At the DFT (PBEsol) level, AlPo₂Tl [I4/mcm] (+1.5% (001) biaxial strain) shows an onset of strong absorption (10 per μm) of 1.404 eV, a reflectance at 589 nm of 49.45 %, a refractive index at 589 nm of 5.047, an extinction coefficient at 589 nm of 1.835, a refractive index at 193 nm of 0.873 and an extinction coefficient at 193 nm of 2.171. According to DFT (PBEsol), ε-bismuth trioxide [Pccn] ([100] axis strained uniaxially by +1%) has an onset of strong absorption (10 per μm) of 3.086 eV, a reflectance at 589 nm of 21.40 %, a refractive index at 589 nm of 2.722, an extinction coefficient at 589 nm of 0.000, a refractive index at 193 nm of 2.032 and an extinction coefficient at 193 nm of 1.793. As measured, unstrained Bi2O3 (monoclinic, P21/c) has a refractive index of 2.45 (at 589 nm, only one index listed). According to DFT (PBEsol), CaO₅Ti₂ [P1̄] has an onset of strong absorption (10 per μm) of 3.240 eV, a reflectance at 589 nm of 18.99 %, a refractive index at 589 nm of 2.545, an extinction coefficient at 589 nm of 0.000, a refractive index at 193 nm of 1.962 and an extinction coefficient at 193 nm of 1.285. At the HSE06 hybrid DFT level, tantalum(V) oxide (Ta₂O₅) [Pnma] shows an onset of strong absorption (10 per μm) of 5.026 eV, a reflectance at 589 nm of 12.61 %, a refractive index at 589 nm of 2.101, an extinction coefficient at 589 nm of 0.000, a refractive index at 193 nm of 2.380 and an extinction coefficient at 193 nm of 1.323. As measured, Ta2O5 (phase not stated) has a refractive index of 2.28 (at 400 nm). At the r2SCAN meta-GGA level, GeHgSr₂ [Fm3̄m] shows an onset of strong absorption (10 per μm) of 0.458 eV and a refractive index at 589 nm of 1.778. According to evGW0@PBEsol, ClN₃Pb [P2₁/m] has an onset of strong absorption (10 per μm) of 4.298 eV, a reflectance at 589 nm of 15.38 %, a refractive index at 589 nm of 2.290, an extinction coefficient at 589 nm of 0.000, a refractive index at 193 nm of 2.173 and an extinction coefficient at 193 nm of 1.533. At the PBE0 level, CuPSSi [R3m] shows an onset of strong absorption (10 per μm) of 2.956 eV, a reflectance at 589 nm of 25.31 %, a refractive index at 589 nm of 3.025, an extinction coefficient at 589 nm of 0.000, a refractive index at 193 nm of 2.675 and an extinction coefficient at 193 nm of 2.316. At the DFT (PBEsol) level, AgAu₂Bi₂FrK₂ [C2/m] shows an onset of strong absorption (10 per μm) of 1.258 eV, a reflectance at 589 nm of 45.53 %, a refractive index at 589 nm of 3.825, an extinction coefficient at 589 nm of 2.193, a refractive index at 193 nm of 1.170 and an extinction coefficient at 193 nm of 1.384.